First-principles data

monoclinic HfSSe (space group Cm), two-dimensional crystal, 2L / rVV10 / cleavage energy E_cl: 0.40 J/m2